r2SCAN meta-GGA gives monoclinic Ga5Ag2 (#12) a 4d orbital population per Ag atom (occupied states) of 9.7, a band center ε_4d − E_F of occupied Ag states of -5.50 eV, a 4s orbital population per Ga atom (occupied states) of 1.2, a band center ε_4s − E_F of occupied Ga states of -5.95 eV, a 4p orbital population per Ga atom (occupied states) of 2.0 and a band center ε_4p − E_F of occupied Ga states of -4.17 eV.